Formula	Case	Theory	Remark	net unpaired spin on all iron atoms combined [electrons]	net unpaired spin on all lanthanum atoms combined [electrons]	net unpaired spin on all oxygen atoms combined [electrons]
hexagonal La₂O₃	substitutional Fe impurity at the La site (Fe_La), spin-2 center in the +3 charge state, symmetry close to C1	HSE06 hybrid DFT	this charge is never the stable one; a lower, rearranged state exists	2.61	0.03	1.36